DFT results

| formula | system | functional | remark | island binding energy per atom with respect to well-separated adatoms (> 0 if bound) [eV] |
|---|---|---|---|---|
| Ir_4 on low-temperature (α) cristobalite SiO2(101), 4.9 F·nm⁻² | lowest form found, unreacted with the surface | GGA-PBEsol | the same calculation in r2SCAN+rVV10 missed its lab check; an atom lies within the surface; rests on an intact structure that is metastable against reacting with the surface | 2.83 |